CaC2-type LuC2 / r²SCAN / critical temperature for superconductivity with Coulomb parameter μ* = 0.10: 4.9 K / critical temperature for superconductivity with Coulomb parameter μ* = 0.16: 2.2 K
antiperovskite La3InN [Pm-3m] / r²SCAN / critical temperature for superconductivity with Coulomb parameter μ* = 0.10: 0.14 K / critical temperature for superconductivity with Coulomb parameter μ* = 0.16: 0.00 K
MgZn2-type Re2Sc / r²SCAN / critical temperature for superconductivity with Coulomb parameter μ* = 0.10: 4.6 K / critical temperature for superconductivity with Coulomb parameter μ* = 0.16: 2.0 K
Ga5RhSc [No. 123] / r²SCAN / critical temperature for superconductivity with Coulomb parameter μ* = 0.10: 0.47 K / critical temperature for superconductivity with Coulomb parameter μ* = 0.16: 0.00 K
ordered W0.5Mo0.5 [No. 65] / PBEsol + SOC / critical temperature for superconductivity with Coulomb parameter μ* = 0.10: 0.33 K / critical temperature for superconductivity with Coulomb parameter μ* = 0.16: 0.00 K
C40 Sn2Hf / r²SCAN / critical temperature for superconductivity with Coulomb parameter μ* = 0.10: 0.26 K / critical temperature for superconductivity with Coulomb parameter μ* = 0.16: 0.00 K
Zn3Zr3C [No. 227] / r²SCAN / critical temperature for superconductivity with Coulomb parameter μ* = 0.10: 6.3 K / critical temperature for superconductivity with Coulomb parameter μ* = 0.16: 3.1 K
Mg2BaGe2 [No. 139] / r²SCAN / critical temperature for superconductivity with Coulomb parameter μ* = 0.10: 0.00 K / critical temperature for superconductivity with Coulomb parameter μ* = 0.16: 0.00 K
Al12W [No. 204] / r²SCAN / critical temperature for superconductivity with Coulomb parameter μ* = 0.10: 0.11 K / critical temperature for superconductivity with Coulomb parameter μ* = 0.16: 0.00 K
HfZr2B6 [P6/mmm] / r²SCAN / critical temperature for superconductivity with Coulomb parameter μ* = 0.10: 0.00 K / critical temperature for superconductivity with Coulomb parameter μ* = 0.16: 0.00 K
MoRh2Zn [P4/mmm] / r²SCAN / critical temperature for superconductivity with Coulomb parameter μ* = 0.10: 2.2 K / critical temperature for superconductivity with Coulomb parameter μ* = 0.16: 0.64 K
Sc2SiS [Cmcm] / r²SCAN / critical temperature for superconductivity with Coulomb parameter μ* = 0.10: 0.15 K / critical temperature for superconductivity with Coulomb parameter μ* = 0.16: 0.00 K
SnIn2CuBa [No. 107] / r²SCAN / critical temperature for superconductivity with Coulomb parameter μ* = 0.10: 0.37 K / critical temperature for superconductivity with Coulomb parameter μ* = 0.16: 0.00 K
IrGe [No. 62] / r²SCAN / critical temperature for superconductivity with Coulomb parameter μ* = 0.10: 5.2 K / critical temperature for superconductivity with Coulomb parameter μ* = 0.16: 3.1 K
bcc W / r²SCAN / critical temperature for superconductivity with Coulomb parameter μ* = 0.10: 0.00 K / critical temperature for superconductivity with Coulomb parameter μ* = 0.16: 0.00 K
B2 PdSc / r²SCAN / critical temperature for superconductivity with Coulomb parameter μ* = 0.10: 0.18 K / critical temperature for superconductivity with Coulomb parameter μ* = 0.16: 0.00 K
Nb3Si2 [No. 127] / r²SCAN / critical temperature for superconductivity with Coulomb parameter μ* = 0.10: 7.0 K / critical temperature for superconductivity with Coulomb parameter μ* = 0.16: 3.5 K
TaTiN [No. 156] / PBEsol + SOC / critical temperature for superconductivity with Coulomb parameter μ* = 0.10: 0.00 K / critical temperature for superconductivity with Coulomb parameter μ* = 0.16: 0.00 K
Nb2C [Pnma] / r²SCAN / critical temperature for superconductivity with Coulomb parameter μ* = 0.10: 0.00 K / critical temperature for superconductivity with Coulomb parameter μ* = 0.16: 0.00 K
Ag3YCa2 [No. 123] / r²SCAN / critical temperature for superconductivity with Coulomb parameter μ* = 0.10: 0.20 K / critical temperature for superconductivity with Coulomb parameter μ* = 0.16: 0.00 K
PdPtAuIn [Pmmm] / PBEsol + SOC / critical temperature for superconductivity with Coulomb parameter μ* = 0.10: 0.00 K / critical temperature for superconductivity with Coulomb parameter μ* = 0.16: 0.00 K
PtSi2 [No. 58] / r²SCAN / critical temperature for superconductivity with Coulomb parameter μ* = 0.10: 0.90 K / critical temperature for superconductivity with Coulomb parameter μ* = 0.16: 0.15 K
beta-SnLi [No. 141] / r²SCAN / critical temperature for superconductivity with Coulomb parameter μ* = 0.10: 0.87 K / critical temperature for superconductivity with Coulomb parameter μ* = 0.16: 0.19 K
A15 HgZr3 / PBEsol + SOC / critical temperature for superconductivity with Coulomb parameter μ* = 0.10: 0.00 K / critical temperature for superconductivity with Coulomb parameter μ* = 0.16: 0.00 K